Simulation summary

Formula & Space group & Theory & Result \\
\hline
ZrAu$_2$Zn$_6$ & C2/m & r²SCAN & unscreened Drude plasma frequency ħω_p 4.50 eV; smallest principal Drude plasma energy ħω_p 3.57 eV; energy of the lowest plasmon mode 12.71 eV; plasmonic figure of merit −ε′/ε″ at 633 nm 0.12; solar absorptance α$_s$ (opaque) 37 %; luminous transmittance T$_{lum}$ for a 10 nm thin film 16 % \\
Ti8Cu3Ag & P4/mmm & r²SCAN & unscreened Drude plasma frequency ħω_p 3.01 eV; smallest principal Drude plasma energy ħω_p 2.35 eV; energy of the lowest plasmon mode 14.64 eV; plasmonic figure of merit −ε′/ε″ at 633 nm 0.05; solar absorptance α$_s$ (opaque) 40 %; luminous transmittance T$_{lum}$ for a 10 nm thin film 16 % \\
Ca$_2$ZnIn$_3$ & Cm & r²SCAN & unscreened Drude plasma frequency ħω_p 3.74 eV; smallest principal Drude plasma energy ħω_p 3.56 eV; energy of the lowest plasmon mode 11.55 eV; solar absorptance α$_s$ (opaque) 42 %; luminous transmittance T$_{lum}$ for a 10 nm thin film 17 %; spectral extent of optical hyperbolicity 0.00 eV \\
Sc2PdZn6 & C2/m & r²SCAN & unscreened Drude plasma frequency ħω_p 4.08 eV; smallest principal Drude plasma energy ħω_p 3.48 eV; energy of the lowest plasmon mode 12.64 eV; plasmonic figure of merit −ε′/ε″ at 633 nm 0.41; solar absorptance α$_s$ (opaque) 36 %; luminous transmittance T$_{lum}$ for a 10 nm thin film 28 % \\
SrPdCu$_2$Ga$_4$ & R-3m & r²SCAN & unscreened Drude plasma frequency ħω_p 5.48 eV; smallest principal Drude plasma energy ħω_p 1.78 eV; energy of the lowest plasmon mode 13.06 eV; plasmonic figure of merit −ε′/ε″ at 633 nm 0.29; solar absorptance α$_s$ (opaque) 36 %; luminous transmittance T$_{lum}$ for a 10 nm thin film 33 % \\
LaPdP & P6$_3$/mmc & r²SCAN & unscreened Drude plasma frequency ħω_p 1.50 eV; smallest principal Drude plasma energy ħω_p 1.08 eV; energy of the lowest plasmon mode 13.74 eV; solar absorptance α$_s$ (opaque) 56 %; luminous transmittance T$_{lum}$ for a 10 nm thin film 27 %; spectral extent of optical hyperbolicity 0.00 eV \\
CaZn$_2$In & Pmma & r²SCAN & unscreened Drude plasma frequency ħω_p 5.41 eV; smallest principal Drude plasma energy ħω_p 4.96 eV; energy of the lowest plasmon mode 11.48 eV; plasmonic figure of merit −ε′/ε″ at 633 nm 0.41; solar absorptance α$_s$ (opaque) 32 %; luminous transmittance T$_{lum}$ for a 10 nm thin film 18 % \\
Mg5RhAg4 & P4/mmm & r²SCAN & unscreened Drude plasma frequency ħω_p 6.76 eV; smallest principal Drude plasma energy ħω_p 6.48 eV; energy of the lowest plasmon mode 8.00 eV; plasmonic figure of merit −ε′/ε″ at 633 nm 0.93; solar absorptance α$_s$ (opaque) 21 %; luminous transmittance T$_{lum}$ for a 10 nm thin film 27 % \\
Sr2Pd5As2 & P4/mmm & r²SCAN & unscreened Drude plasma frequency ħω_p 4.13 eV; energy of the lowest plasmon mode 11.60 eV; solar absorptance α$_s$ (opaque) 48 %; luminous transmittance T$_{lum}$ for a 10 nm thin film 36 %; spectral extent of optical hyperbolicity 0.00 eV; average interband ε₂ between 800 and 2500 nm 18 \\
Pd$_3$Ag$_4$Bi & I4/mmm & r²SCAN & unscreened Drude plasma frequency ħω_p 5.30 eV; smallest principal Drude plasma energy ħω_p 4.68 eV; plasmonic figure of merit −ε′/ε″ at 633 nm 0.60; solar absorptance α$_s$ (opaque) 32 %; luminous transmittance T$_{lum}$ for a 10 nm thin film 27 %; spectral extent of optical hyperbolicity 0.00 eV \\
VPt6Sb & P4/mmm & r²SCAN & unscreened Drude plasma frequency ħω_p 3.02 eV; smallest principal Drude plasma energy ħω_p 2.85 eV; energy of the lowest plasmon mode 23.70 eV; solar absorptance α$_s$ (opaque) 41 %; luminous transmittance T$_{lum}$ for a 10 nm thin film 13 %; spectral extent of optical hyperbolicity 0.00 eV \\
Sr$_2$Ni$_3$PdGe$_4$ & P-4m2 & r²SCAN & unscreened Drude plasma frequency ħω_p 4.66 eV; smallest principal Drude plasma energy ħω_p 3.23 eV; energy of the lowest plasmon mode 14.43 eV; plasmonic figure of merit −ε′/ε″ at 633 nm 0.71; solar absorptance α$_s$ (opaque) 36 %; luminous transmittance T$_{lum}$ for a 10 nm thin film 42 % \\